In the lab, bulk YB2 (P6/mmm) shows a band gap of 0 eV (metallic, no gap). At the DFT-PBE level, the (11-20) surface of AlB2-type YB2 (P6/mmm) (11.5 Å film) shows a computed E<sub>g</sub> of 0.00 eV.
According to HSE06@PBE, a (110)-cut slab of MgZnO<sub>2</sub> (film thickness ~8 Å, {100}-oriented with respect to the parent cubic axes, Sn in place of the outermost Zn) has a computed E<sub>g</sub> of 3.11 eV.
At the DFT-PBE level, the (11-20) surface of NiAuSn2 (P-3m1) (6.3 Å film) shows a computed E<sub>g</sub> of 0.00 eV.
According to DFT-PBE, KNaSe (001) (Pnma) (8.8 Å thick layer) has a computed E<sub>g</sub> of 1.76 eV.
When bulk VN (NaCl type, Fm-3m) is measured, the band gap is 0 eV (a metal, no gap). According to RPBE, the (11-20) surface of WC-type VN (P-6m2) (6.9 Å film) has a computed E<sub>g</sub> of 0.00 eV.
At the DFT-PBE level, InGa<sub>5</sub>AsSb<sub>5</sub> (Cm) shows a computed E<sub>g</sub> of 0.00 eV.
Measurements on bulk HgI2 (tetragonal, P42/nmc) find a band gap of 2.13 eV (300 K, direct). According to r²SCAN+D4, an atomically thin sheet of alpha-mercury(II) iodide (P4<sub>2</sub>/nmc) (3-layer) has a computed E<sub>g</sub> of 1.73 eV.
According to DFT-HSE06, YInSi<sub>2</sub>O<sub>7</sub> (C2) has a computed E<sub>g</sub> of 5.50 eV.
According to DFT-PBE, Mg<sub>3</sub>ZnO<sub>4</sub> (100) (I4/mmm) (6.4 Å thick layer) has a computed E<sub>g</sub> of 2.25 eV.
According to PW91, the (100) surface of KAuCl4 (I4/mcm) (3.5 Å film) has a computed E<sub>g</sub> of 1.69 eV.
According to vdW-DF2, a sheet of CrIBr2 has a computed E<sub>g</sub> of 1.50 eV.
At the HSEsol level, GaAlS<sub>3</sub> (R3c) shows a computed E<sub>g</sub> of 2.59 eV.
At the HSE06@PBE level, Ga<sub>2</sub>SeS (R3m) shows a computed E<sub>g</sub> of 1.87 eV.
Experiment gives HfTiO4 (orthorhombic, Pbcn) an optical gap of 3.42 eV (film, annealed, indirect allowed transition, XPS Hf:Ti 0.38:0.62, optical absorption). At the PW91 level, hafnium titanate (110) (I4<sub>1</sub>md) (4.7 Å thick layer) shows a computed E<sub>g</sub> of 3.76 eV.
According to HSE06@PBE, a sheet of Bi2Sb2S3Te3 (C2/m) (1 layer) has a computed E<sub>g</sub> of 1.20 eV.
In the lab, GeSe (Pnma) shows a band gap of 1.1 eV (orthorhombic, indirect). According to PBE0@PBE, α-GeSe (Pnma) has a computed E<sub>g</sub> of 1.71 eV.